First-principles data

Calculations on CoSrSb (P6₃/mmc) with DFT-PBEsol (remark: doubtful) yield a density of states within about 0.2 eV of the Fermi level of 1.102 states/eV per atom.
With DFT (LDA), we obtain for Mo₂S₃ (molybdenum sesquisulfide) (P2₁/m) a density of states within about 0.2 eV of the Fermi level of 0.456 states/eV per atom.
With DFT-r2SCAN, we obtain for V₂CSb (P6₃/mmc) a density of states within about 0.2 eV of the Fermi level of 0.936 states/eV per atom.
With DFT-HSE06, we obtain for Al₃Fe₃Si (R3̄m) a density of states within about 0.2 eV of the Fermi level of 0.230 states/eV per atom, a shear modulus (Hill average) of 129.5 GPa, a Young's modulus (Hill average) of 316.2 GPa, an elastic constant C11 of 371.0 GPa, an elastic constant C12 of 108.9 GPa and an elastic constant C13 of 99.82 GPa.